DFT results

[DFT-LDA] Cu2TaNbO6 [R32]: formation energy = -2.31 eV per atom